DFT results

With transition-state theory on rev-vdW-DF2//r2SCAN+rVV10, we obtain for the reaction Hf(NMe2)4 → C8H23HfN4* + H* (by C-H scission, on the surface's metal atoms; Hf(NMe2)4 = tetrakis(dimethylamido)hafnium) at a full inhibitor layer of butanethiol (bound by BuSH → C4H9S* + ½ H2; 5.0 per nm²) on Mo(110)-(2×1)-O (0.5 ML, threefold hollow sites) (1.82 nm² cell, gas at 10 Pa) (remark: not checked against measurements; a higher saddle may lie on the way; an unconfirmed saddle; its electronic state is in doubt; with estimated vibrations) a log10 of the rate constant of the reaction from the adsorbed state in s⁻¹ (250 °C) of -30.2.
With transition-state theory on ωB97M-V//r2SCAN+rVV10, we obtain for the reaction imidazole* → imidazole at a full inhibitor layer of imidazole (bound by imidazole + OH* → C3H3N2* + H2O; 3.3 per nm²) on amorphous HfO2 with 6.7 OH/nm² (1.19 nm² cell) (remark: r2SCAN+rVV10 missed its lab check on layers' densities and losses; no saddle was found; one patch of a glass that a learned potential made; the loss may only thin the layer; with estimated vibrations) a log10 of the net rate per site in s⁻¹, ignoring competing reactions (150 °C) of -5.7, a log10 of the net rate per site in s⁻¹, ignoring competing reactions (250 °C) of -1.2, a log10 of the net rate per site in s⁻¹, ignoring competing reactions (350 °C) of 1.9 and a log10 of the net rate per site in s⁻¹, ignoring competing reactions (450 °C) of 4.0.
With HSE06-D3(BJ)//r2SCAN+rVV10, we obtain for the reaction Ge-H* + Si3H8 → Ge-SiH(SiH3)2* + H2 on Si0.5Ge0.5(100)-(2×1):H (1 H per dimer atom) (1.22 nm² cell) (remark: not checked against measurements; one random arrangement of the alloy) a reaction energy (from the separated reactants to the adsorbed products) of -0.92 eV, a reaction energy (from the separated reactants to the separated products) of -0.83 eV and a desorption energy of the gaseous product of 0.09 eV.
With HSE06-D3(BJ)//r2SCAN+rVV10, we obtain for HfCl4 adsorbed on Si(110), with one H on each top Si atom (1.25 nm² cell) (remark: not checked against measurements) a molecular adsorption energy (negative if bound) of -0.53 eV.
Calculations on the reaction C2F3O2* + H2 → CF3COOH + H* at a full inhibitor layer of CF3COOH (bound by CF3COOH + OH* → C2O2F3* + H2O; 3.4 per nm²) on amorphous SiO2 with 4.1 OH/nm² (1.45 nm² cell) with r2SCAN+rVV10 (remark: one patch of a glass that a learned potential made; the slab has a lower form) yield a Bader charge of the reacting Si atom at the transition state of 3.29 e.
With transition-state theory on rev-vdW-DF2//r2SCAN+rVV10, we obtain for RuO4 adsorbed on a full inhibitor layer of butanoic acid (bound by nPrCOOH → C4H7O2* + ½ H2; 5.6 per nm²), less one molecule per cell, on bare TiN(100) (1.78 nm² cell) (remark: not checked against measurements; with estimated vibrations) a Arrhenius activation energy of molecular desorption (250 °C) of 4.10 eV, a log10 of the rate constant of molecular desorption in s⁻¹ (150 °C) of -31.1, a log10 of the rate constant of molecular desorption in s⁻¹ (250 °C) of -21.8 and a log10 of the rate constant of molecular desorption in s⁻¹ (350 °C) of -15.4.
Calculations on TiCl4 adsorbed on a full inhibitor layer of acetylacetone (enol) (bound by Hacac + OH* → C5H7O2* + H2O; 2.0 per nm²), less one molecule per cell, on amorphous TiO2 with 4.1 OH/nm² (1.46 nm² cell, gas at 10 Pa) with transition-state theory on optB88-vdW//r2SCAN+rVV10 (remark: not checked against measurements; a better pose may have been missed; one patch of a glass that a learned potential made; with estimated vibrations) yield a log10 of the equilibrium fractional coverage by the intact molecule, ignoring reactions (250 °C) of -3.6.
With rev-vdW-DF2//r2SCAN+rVV10, we obtain for the reaction Ru(PhEt)* + H2 → RuH(PhEt·H)* on amorphous MoO3 with 4.1 OH per nm² (a model of molybdenum's native oxide), carrying the product of Ru(PhEt)(Et-chd) → Ru(PhEt)* + Et-chd (1.46 nm² cell) (remark: not checked against measurements; a lower path may exist; a structure isn't fully relaxed; an approximate top, which may be no true saddle; includes a rearrangement of the surface; its electronic state is in doubt; one patch of a glass that a learned potential made; the precursor's own reaction is doubtful) an activation barrier (from the adsorbed state) of 1.12 eV.